Computed values

compound & symmetry & theory & result \\
\hline
Mn2FeO3 & #63 & self-consistent phonons (a learned potential corrected by r2SCAN+U, on DFT's structure as the potential relaxed it when warm) & phonon free energy at 300 K by SCPH using a machine-learned potential corrected to r2SCAN+U 19.2 meV atom⁻¹; volume per atom at 300 K from SCPH with an r2SCAN+U-corrected potential 12.56 Å³ per atom; anharmonicity metric σ calculated by SCPH at 300 K with a potential corrected against r2SCAN+U 0.33 \\
CuVO3 & #161 & r2SCAN+U with the gap of HSE06, with independent particles & optical constant k of the film at 248 nm 1.22; refractive index n of the film at 248 nm 2.78 \\